Computed values

formula, system, functional, remark, quadrupole coupling C_Q of ²H [MHz], field-gradient asymmetry η
amorphous InGaZnO4, "H atom (of a hydroxyl; nearest O at 0.975 and 1.82 Å; its O has Ga at 1.97 Å (which has 5 O), In at 2.15 Å (6 O)) at interstitial H (charge -1; as a hydroxyl; nearest metals Zn at 2.2 Å, Zn at 2.3 Å, Ga at 2.4 Å, In at 2.7 Å and In at 3.0 Å)", r²SCAN, "such values missed their lab check, which had only other elements; a learned potential made the glass; it may ionize in a larger cell; metals trap two of the electrons, and in HSE06 such forms are almost never as stable as charge +1; includes a lasting rearrangement of the glass", 0.258, 0.06